When a single Mg adatom at an A step (with a square microfacet) of Pt(111) is calculated with transition-state theory on r²SCAN+rVV10 with PBEsol's prefactor (remark: this method missed its lab check on barriers; the slab's magnetism may be an artefact), the hop frequency per pathway for crossing the descending step at 25 °C is 1.7e+06 s⁻¹, the hop frequency per pathway for crossing the descending step at 100 °C is 3.2e+07 s⁻¹, the hop frequency per pathway for crossing the descending step at 250 °C is 8.7e+08 s⁻¹ and the hop frequency per pathway for crossing the descending step at 400 °C is 5.5e+09 s⁻¹.
When a lone Sb adatom at a step of Ag(100) whose edge runs along a close-packed row is calculated with transition-state theory on PBEsol with r²SCAN+rVV10's prefactor (remark: the same calculation in r2SCAN+rVV10 missed its lab check on barriers), the hop frequency per pathway for crossing the descending step at 25 °C is 5.3e-09 s⁻¹, the hop frequency per pathway for crossing the descending step at 100 °C is 7.6e-05 s⁻¹, the hop frequency per pathway for crossing the descending step at 250 °C is 4.1 s⁻¹ and the hop frequency per pathway for crossing the descending step at 400 °C is 1700 s⁻¹.
When a single Cr adatom at an A step (with a square microfacet) of Ni(111) is calculated with transition-state theory on RPBE (remark: the same calculation in r2SCAN+rVV10 missed its lab check on barriers), the hop frequency per pathway for crossing the descending step at 25 °C is 4200 s⁻¹, the hop frequency per pathway for crossing the descending step at 100 °C is 220000 s⁻¹, the hop frequency per pathway for crossing the descending step at 250 °C is 2.1e+07 s⁻¹ and the hop frequency per pathway for crossing the descending step at 400 °C is 2.6e+08 s⁻¹.
When a single Ru adatom at an A step (with a square microfacet) of Pd(111) is calculated with transition-state theory on PBEsol (remark: the same calculation in r2SCAN+rVV10 missed its lab check on barriers; the adatom is metastable, as it's lower once it enters or rearranges the surface), the hop frequency per pathway for crossing the descending step at 25 °C is 0.36 s⁻¹, the hop frequency per pathway for crossing the descending step at 100 °C is 140 s⁻¹, the hop frequency per pathway for crossing the descending step at 250 °C is 120000 s⁻¹ and the hop frequency per pathway for crossing the descending step at 400 °C is 4.9e+06 s⁻¹.
We ran transition-state theory on PBEsol on a lone Ni adatom at a step of Nb(110) whose edge runs along a close-packed row (remark: the same calculation in r2SCAN+rVV10 missed its lab check on barriers) and found that its hop frequency per pathway for crossing the descending step at 25 °C is 3.7e-06 s⁻¹, its hop frequency per pathway for crossing the descending step at 100 °C is 0.013 s⁻¹, its hop frequency per pathway for crossing the descending step at 250 °C is 150 s⁻¹ and its hop frequency per pathway for crossing the descending step at 400 °C is 27000 s⁻¹.
When a single Mg adatom at a close-packed step of Au(100) is calculated with transition-state theory on RPBE with r²SCAN+rVV10's prefactor (remark: the same calculation in r2SCAN+rVV10 missed its lab check on barriers), the hop frequency per pathway for crossing the descending step at 25 °C is 0.26 s⁻¹, the hop frequency per pathway for crossing the descending step at 100 °C is 130 s⁻¹, the hop frequency per pathway for crossing the descending step at 250 °C is 150000 s⁻¹ and the hop frequency per pathway for crossing the descending step at 400 °C is 7.7e+06 s⁻¹.
When a single Mo adatom at a B step (with a triangular microfacet) of fcc Co(111) is calculated with transition-state theory on r²SCAN+rVV10 with RPBE's prefactor (remark: this method missed its lab check on barriers; the adatom is metastable, as it's lower once it enters or rearranges the surface; functionals disagree on its spin), the hop frequency per pathway for crossing the descending step at 25 °C is 140 s⁻¹, the hop frequency per pathway for crossing the descending step at 100 °C is 18000 s⁻¹, the hop frequency per pathway for crossing the descending step at 250 °C is 4.6e+06 s⁻¹ and the hop frequency per pathway for crossing the descending step at 400 °C is 9.9e+07 s⁻¹.
When a single Ru adatom at a B step (with a triangular microfacet), with Ta in every third site of its edge, of Ru(0001) is calculated with transition-state theory on PBEsol (remark: the same calculation in r2SCAN+rVV10 missed its lab check on barriers; the added element's arrangement is assumed), the hop frequency per pathway for crossing the descending step at 25 °C is 2.9e-06 s⁻¹, the hop frequency per pathway for crossing the descending step at 100 °C is 0.012 s⁻¹, the hop frequency per pathway for crossing the descending step at 250 °C is 160 s⁻¹ and the hop frequency per pathway for crossing the descending step at 400 °C is 32000 s⁻¹.